Computed values

Task: estimate the GAM result for a neutral Al vacancy (site 2 of 10) in CoAl5 (P3m1) (48-atom cell).
Answer: density of states within about 0.4 eV of the Fermi level 0.503 states/eV per atom, spin polarisation near the Fermi level -25.82 %, net spin moment of the cell 7.32 μB and largest spin moment on one atom 1.301 μB